Simulation summary

LDA gives tetragonal (P42/nmc) Hf0.5Zr0.5O2 with Gd on 6.25% of the cation sites and compensating vacancies on 1.56% of the O sites (clamped to the polar phase's (111) plane at +1% biaxial strain, in its own lowest orientation, one quasi-random Hf15Zr15Gd2O63 cell) (remark: not checked against measurements; the tetragonal cell is distorted, and is tetragonal only on average) a mean optical permittivity of 5.30.
PBEsol gives the tetragonal P42/nmc phase of HfO2 with Sn on 3.12% of the cation sublattice and charge-uncompensated vacancies on 3.12% of the O sublattice (stress-free, one quasi-random Hf31SnO62 cell) (remark: not checked against measurements; the tetragonal cell is distorted, and is tetragonal only on average; the cell is held, and may deform if free; the atoms moved further after the cell was relaxed, which leaves some stress) a mean optical permittivity of 5.43.
LDA predicts that Ti-substituted Pca2₁ ZrO2, 9.38% of cation sites (stress-free, one quasi-random Zr29Ti3O64 cell) (remark: not checked against measurements) has a mean optical permittivity of 5.70.
LDA predicts that HfO2 in the P21/c phase with Zr/(total cations) = 25% and the dopants filling adjacent cation sheets one at a time perpendicular to the polar cell's a axis (stress-free, Hf24Zr8O64 cell) (remark: not checked against measurements) has a mean optical permittivity of 5.06.
LDA gives monoclinic ZrO2, space group P21/c, doped with lutetium (18.8% of cation sites) and containing 4.69% compensating oxygen vacancies (stress-free, one quasi-random Zr26Lu6O61 cell) (remark: not checked against measurements; the monoclinic phase is strongly distorted) a mean optical permittivity of 5.05.
PBEsol predicts that tetragonal (P42/nmc) Hf0.5Zr0.5O2 with Y on 6.25% of the cation sites, compensating vacancies on 1.56% of the O sites and uncompensated vacancies on 1.56% of the O sites (stress-free, one quasi-random Hf15Zr15Y2O62 cell) (remark: not checked against measurements) has a mean optical permittivity of 5.53.
LDA gives tetragonal P42/nmc ZrO2 with Si and Ce substituting 6.25% and 6.25% of the cations, respectively (stress-free, one quasi-random Zr28Si2Ce2O64 cell) (remark: not checked against measurements; the cell is held, and may deform if free) a mean optical permittivity of 5.62.
r2SCAN gives t-phase Hf0.5Zr0.5O2 (P42/nmc) with 12.5% Ga (cation-site basis) and 3.12% compensating O vacancies (O-site basis) (clamped to the polar phase's (111) plane at -2% biaxial strain, in its own lowest orientation, one quasi-random Hf14Zr14Ga4O62 cell) (remark: not checked against measurements; the tetragonal cell is distorted, and is tetragonal only on average) a mean optical permittivity of 4.76.